HSE06-D3(BJ)//r2SCAN+rVV10 with a ωB97M-V cluster correction run on (100)-oriented Si0.5Ge0.5 with every surface dimer passivated as Si–OH and Ge–H, on alternate sides of the dimer row, etch step (*Ge)(*GeH)(*Si)Si(OH) + H2O(g) + H2O(g) → (*Ge)(*Si)Si(OH)2 + *GeH2 + H2O(g) (H2O breaking the Si-Ge dimer bond, with a second H2O as the proton's relay), scission of the 2.46 Å bond at the Si center initially coordinated by one O (1.66 Å), one Si (2.36 Å) and two Ge (2.40, 2.46 Å), 1.22 nm² cell (remark: r2SCAN+rVV10 missed its lab check on barriers; a higher saddle may lie on the way; one random arrangement of the alloy) finished: Ea (from the adsorbed state) = 1.11 eV, transition state energy ETS referenced to the free reactants = -0.08 eV, transition-state energy relative to the adsorbed products = 1.64 eV
HSE06-D3(BJ)//r2SCAN+rVV10 run on H-covered Si(001)-2×1, strained by −3.0% in its plane, reaction H* + H* → H2(g) (recombinative desorption; both atoms leave one Si atom) with both atoms from the first of two neighbouring top atoms that aren't dimerised (SiH-H and SiH-H), 2.22 nm² cell (remark: r2SCAN+rVV10 missed its lab check on barriers) finished: barrier height = 2.00 eV, barrier for the back reaction of the adsorbed products = 0.42 eV, effective energy barrier including the desorption step (largest climb from any state to any later state) = 2.00 eV
rev-vdW-DF2//r2SCAN+rVV10 run on a-SiO2 with 4.1 Si-CH3 groups/nm², etch step (*O)3Si(CH3) + HCl(g) → (*O)3SiCl + CH4(g) (HCl replacing CH3), Si site with initial Si-O bond lengths of 1.62, 1.64 and 1.67 Å and Si-C of 1.85 Å, cleavage of the 1.85 Å bond, 1.45 nm² surface cell (remark: r2SCAN+rVV10 missed its lab check on barriers; may include the release of crowding strain; one patch of a glass that a learned potential made; one site of one small amorphous model) finished: Ea (from the adsorbed state) = 1.88 eV, transition state energy ETS referenced to the free reactants = 1.56 eV, transition-state energy relative to the adsorbed products = 2.77 eV
HSE06-D3(BJ)//r2SCAN+rVV10 run on clean buckled-dimer Ge(100)-p(2×2), reaction HfCl4 → HfCl3* + Cl* (dissociative adsorption), 1.28 nm² surface cell (remark: r2SCAN+rVV10 missed its lab check on barriers) finished: Ea from the adsorbed state = 0.15 eV, relative energy of the transition state (zero = separated reactants) = -1.20 eV, reverse barrier = 0.02 eV
optB88-vdW//r2SCAN+rVV10 run on Ru(0001), with a quarter layer of O in hcp hollows (2×2), reaction aniline → C6H6N* + H* (by C-H scission, on the surface's metal atoms), 1.01 nm² cell (remark: r2SCAN+rVV10 missed its lab check on barriers) finished: activation barrier relative to the adsorbed state = 1.22 eV, ΔETS (vs. separated reactants) = -0.43 eV
HSE06-D3(BJ)//r2SCAN+rVV10 run on H-covered Si(001)-2×1 with unrebonded SB steps, reaction Cl(g) + H* → HCl(g) (abstraction by a radical) at a surface Si atom at a step's edge, 4.73 nm² cell (remark: r2SCAN+rVV10 missed its lab check on barriers; a barrierless path may exist; an electron probably moves on adsorption; other bonds change too; the surface has already gained unpaired spins) finished: Ea from the adsorbed state = 1.13 eV
HSE06-D3(BJ)//r2SCAN+rVV10 run on (0001) surface of β-Si3N4 covered with NH2 (6.0 nm⁻²) and NH (6.0 nm⁻²), reaction N-H* + AlMe2(OiPr) → N-AlMe2* + iPrOH (first ligand exchange), 1.50 nm² supercell (remark: r2SCAN+rVV10 missed its lab check on barriers) finished: activation energy Ea measured from the adsorbed state = 1.09 eV, transition state energy ETS referenced to the non-interacting reactants = -0.80 eV, transition-state energy relative to the adsorbed products = 0.31 eV, overall Ea (max. rise from any state to a later state, incl. desorption) = 1.97 eV
PBE0-D3(BJ) on r2SCAN+rVV10 geometries run on hydrogenated amorphous silicon carbonitride (a-SiCN:H, 39 at.% H, Si36N22C28H54 cell), reaction Si-CH3 + NH3 → Si-NH2 + CH4 of one molecule with one Si-CH3 bond, for one representative 1.87 Å Si–C bond, attacked Si coordinated by 2 N and 2 C, leaving C by 3 H and 1 Si, at 107°, 111° and 115° to the breaking bond (remark: barely checked against measurements; the glass is a bond-switching model; other bonds change too; probably about 0.2 eV too low, to judge by coupled cluster on molecules; includes the molecule's move from another atom, where it may react more easily) finished: E_act with respect to the molecule's most favorable state next to the bond = 1.48 eV
optB88-vdW//r2SCAN+rVV10 run on bare (100) face of TiN, reaction Mo(PhEt)2 → Mo(PhEt)* + PhEt* (Mo(PhEt)2 = bis(ethylbenzene)molybdenum) at a full inhibitor layer of butanethiol (bound by BuSH → C4H9S* + ½ H2; 5.6 per nm²), less one molecule per cell,, 1.78 nm² supercell (remark: not checked against measurements; from a constrained structure, not a true saddle; its electronic state is in doubt; the inhibitors move aside, over an unknown barrier; the reference layer relaxed to a lower form) finished: activation barrier relative to the adsorbed state = 8.34 eV